Simulation summary

Cl diffusion along the Σ7 (321)[-111] symmetric tilt grain boundary in fcc Cu by DFT-PBEsol (remark: the same calculation in r2SCAN missed its lab check) => energy of the segregated solute minus that at its most stable site in bulk Cu -0.93 eV